non-crystalline Ga-Zn oxide of metal composition Ga:Zn = 1:5, Zn atom (bonded to 4 O at 1.95 to 2.05 Å), defect-free quenched configuration #4 by LAK on r2SCAN geometries (remark: such values missed their lab check; a learned potential made the glass) -> quadrupole coupling C_Q of ⁶⁷Zn -15.7 MHz
non-crystalline Ga-Zn oxide of metal composition Ga:Zn = 1:2, Zn atom (bonded to 4 O at 1.91 to 2.07 Å), defect-free quenched configuration #4 by LAK on r2SCAN geometries (remark: such values missed their lab check; a learned potential made the glass) -> quadrupole coupling C_Q of ⁶⁷Zn 32.2 MHz